Computed values

crystal; space group; method; result
Au-Cu-Ga compound Au2CuGa; Fm-3m; GGA-PBEsol; formation enthalpy -0.12 eV atom⁻¹
CdBaSbF; P4/nmm; GGA-PBEsol; lowest zone-center optical phonon frequency (negative if imaginary) 38.60 cm-1